Computed values

a protonolysis intermediate (SiCl(CH3)3 + PH3 → CH3Si(CH3)2PH2 + HCl, gas phase) (singlet state, with the old H-P and the new Si-P as its only reacting bonds) was studied in PW6B95-D3(BJ)//ωB97X-D3(BJ) (remark: not checked against measurements), where its enthalpy change from the free reactants at 298 K equals 118.2 kJ/mol.

the product complex of the gas-phase silylation ScCp2Cl + SiH4 → Sc(SiH3)CpCl + CpH (spin-zero state) was studied in ωB97M-V//ωB97X-D3(BJ) (remark: not checked against measurements), where its enthalpy change from the free reactants at 298 K equals 122.6 kJ/mol.

Within ωB97M-V//ωB97X-D3(BJ), the entrance-channel complex of the gas-phase SiBr3OH + H2O → SiBr2(OH)2 + HBr protolysis (spin-zero state) (remark: not checked against measurements) is found to have an enthalpy change from the free reactants at 298 K of -31.6 kJ/mol.

Within r2SCAN-D4//ωB97X-D3(BJ), the encounter complex for gas-phase conversion of ReF6 and Zn(C2H5)2 into Re(C2H5)F5 and Zn(C2H5)F by ligand exchange (calculated as a doublet) (remark: not checked against measurements; strong spin-orbit coupling is left out) is found to have an enthalpy change from the free reactants at 298 K of -25.3 kJ/mol.

Within PBE0-D3(BJ)//ωB97X-D3(BJ), the pre-reactive complex in the gas-phase reaction of Ta(CH3)3Cl2 with CH3C(O)OH forming Ta(CH3C(O)O)(CH3)3Cl and HCl (spin-zero state) (remark: not checked against measurements) is found to have an enthalpy change from the free reactants at 298 K of -38.4 kJ/mol.

the post-reaction complex for the gas-phase ligand metathesis Pt(CH2CHCH2)2 + SiCl(CH3)3 → Pt(CH2CHCH2)Cl + Si(CH2CHCH2)(CH3)3 (spin-zero state) was studied in ωB97M-V//ωB97X-D3(BJ) (remark: not checked against measurements), where its enthalpy change from the free reactants at 298 K equals -14.1 kJ/mol.

Within PW6B95-D3(BJ)//ωB97X-D3(BJ) (ωB97X-V for some structures), the reactant complex of the gas-phase abstraction Ru(chd)(CO)3 + Br → Ru(cyclo[CH2CHCHCHCHCH])(CO)3 + HBr (doublet; chd: 1,3-cyclohexadiene) (remark: not checked against measurements) is found to have an enthalpy change from the free reactants at 298 K of -94.8 kJ/mol.

the post-reaction complex for the gas-phase ligand metathesis RuCl4 + Zn(C2H5)2 → Ru(C2H5)Cl3 + Zn(C2H5)Cl (spin-zero state) was studied in ωB97M-V//ωB97X-D3(BJ) (remark: not checked against measurements; a ground state's spin is unsure), where its enthalpy change from the free reactants at 298 K equals -241.7 kJ/mol.

Within ωB97M-V//ωB97X-D3(BJ), the reactant complex of the gas-phase ligand exchange Cu(acac)2 + AlI3 → Cu(acac)I + Al(acac)I2 (doublet; acac: acetylacetonate) (remark: not checked against measurements) is found to have an enthalpy change from the free reactants at 298 K of -160.0 kJ/mol.

Within PW6B95-D3(BJ)//ωB97X-D3(BJ), an intermediate of the gas-phase reaction Hf(CH3O)3Cp + SiH(OSiH3)3 → HfH(CH3O)2Cp + Si(OCH3)(OSiH3)3 (singlet, with both the old and the new bonds; second reactant: a molecular model of a hydride; surface modeled: silica) (remark: not checked against measurements) is found to have an enthalpy change from the free reactants at 298 K of -21.4 kJ/mol.

an intermediate of the gas-phase reaction Hf(N(CH3)2)3Cp + Si(NH2)4 → Hf(N(CH3)2)2(NH2)Cp + Si(NH2)3(N(CH3)2) (singlet, with both the old and the new bonds; second reactant: a molecular model of an amino group; surface modeled: silicon nitride) was studied in PBE0-D3(BJ)//ωB97X-D3(BJ) (remark: not checked against measurements), where its enthalpy change from the free reactants at 298 K equals -34.9 kJ/mol.

Within r2SCAN-D4//ωB97X-D3(BJ), the reactant complex of the gas-phase protolysis NbBr5 + CH3CH(CH3)OH → Nb(CH3CH(CH3)O)Br4 + HBr (singlet) (remark: not checked against measurements) is found to have an enthalpy change from the free reactants at 298 K of -79.4 kJ/mol.